Calculated properties

Crystal & Symmetry & System & Method & Computed band-gap energy [eV] \\
\hline
Nb-Co compound NbCo$_{5}$ & P$\bar{6}$2m, #189 & cell parameters taken from MnCo$_{5}$ & r²SCAN & 0.00 \\